Simulation summary

| crystal | symmetry | theory | result |
|---|---|---|---|
| Al3Ni2Y | P6/mmm, #191 | DFT (r2SCAN) | Drude plasma energy 4.0 eV; square root of the mean-square Fermi velocity 0.50 ×10⁶ m/s; ħω_ln 22 meV; Allen–Dynes root-mean-square phonon frequency ω2 26 meV; EPC constant λ × second moment of the phonon energy ⟨ω²⟩ 160 meV²; median phonon energy weighted by α²F(ω)/ω 21 meV |
| Au6Ca2Ge3 | P-62m, #189 | PBEsol + SOC | plasma frequency along the a axis 2.5 eV; plasma energy along the c axis 4.8 eV |
| IrMnZn2 | I4/mmm, #139 | DFT-PBEsol | ωp for majority-spin electrons 4.9 eV; majority-spin electronic density of states N_↑(EF) 0.17 per eV per atom; λ (majority spin) 0.26; transport EPC parameter in the majority spin channel 0.25; minority-spin plasma energy 3.7 eV; minority-spin DOS at EF 0.32 per eV per atom |
| C4NZr5 | R-3m, #166 | DFT (r2SCAN) | plasma frequency along the a axis 4.3 eV; plasma energy along the c axis 3.0 eV |
| Ga2NbRh3 | P4/mmm, #123 | DFT (r2SCAN) | plasma frequency along the a axis 5.4 eV; plasma energy along the c axis 5.1 eV |
| GeSc4Te3 | Cmmm, #65 | DFT (r2SCAN) | plasma frequency along the a axis 3.1 eV; plasma energy ħω_p in the b direction 3.0 eV; plasma energy along the c axis 3.5 eV |
| NNiZr3 | Cmcm, #63 | DFT (r2SCAN) | Drude plasma energy 3.3 eV; square root of the mean-square Fermi velocity 0.38 ×10⁶ m/s; N(EF) for both spins 0.45 per eV per atom; electron-phonon interaction constant λel-ph 0.32; electron-phonon coupling parameter for transport 0.34; λtr-weighted median phonon energy 20 meV |
| Ta3W | P4/mmm, #123 | PBEsol + SOC | plasma frequency along the a axis 7.9 eV; plasma energy along the c axis 8.3 eV |